{"formula": "Cu2O(100) with a bridging OH density of 5.6 nm⁻², as a model of the native oxide on Cu", "case": "reaction OH* + H2 → H* + H2O, 1.43 nm² cell", "xc": "r²SCAN+rVV10", "bond distance of the new Cu-H bond in the final state [angstrom]": 1.57}